Simulation summary

Compound, Symmetry, Theory, Result
Mg3Au, P63/mmc, r²SCAN, percent a-axis strain at 1% volumetric strain 0.33; Δc/c (%) per 1% ΔV/V 0.33
Al2Ba5Er2O13Zr, P63/mmc, r²SCAN, percent a-axis strain at 1% volumetric strain 0.35; Δc/c (%) per 1% ΔV/V 0.30
FeAlF5, Immm, r2SCAN+U, percent a-axis strain at 1% volumetric strain 0.25; relative change in lattice constant b (%) for a volume expansion of 1% 0.52; Δc/c (%) per 1% ΔV/V 0.23
CN4Si2, Aea2, r²SCAN, percent a-axis strain at 1% volumetric strain 0.53; relative change in lattice constant b (%) for a volume expansion of 1% 0.04; Δc/c (%) per 1% ΔV/V 0.43